First-principles data

La4 P1 Sn1 Te2 [P2/m, no. 10]; DFT-HSE06; cell volume per atom 32.8 A^3/atom
Cr1 Mn2 O6 Zn1 [R3, no. 146]; DFT-PBEsol; cell volume per atom 9.5 A^3/atom
Ba3 In1 O1 [Pm3̄m, no. 221]; WC; cell volume per atom 31.9 A^3/atom
Au1 C2 Rb1 [P4₂/mmc, no. 131]; SevenNet-0 (machine-learned potential); cell volume per atom 28.2 A^3/atom